Simulation summary

At the PBEsol+DMFT level, MnCu<sub>2</sub>Zn in P4/mmm shows a maximum long-time d-shell magnetic moment in the paramagnetic phase of 3.262 μ_B and a maximum instantaneous local moment of a d shell of 3.459 μ_B.
According to DFT-r2SCAN, C<sub>6</sub>F<sub>15</sub>P in R-3 (external pressure of 4.5 GPa) has a computed E<sub>g</sub> (direct) of 5.106 eV.
According to DFT-r2SCAN, YLuN<sub>2</sub> in P-3m1 (external pressure of 12 GPa) has a relative change in volume ΔV/V<sub>0</sub> of -5.841 %.
At the DFT-r2SCAN level, NbW<sub>3</sub>Ni<sub>4</sub>Ge<sub>4</sub> in Pm (biaxially strained by +0.75% in the (001) plane) shows a V/N of 14 Å³ per atom.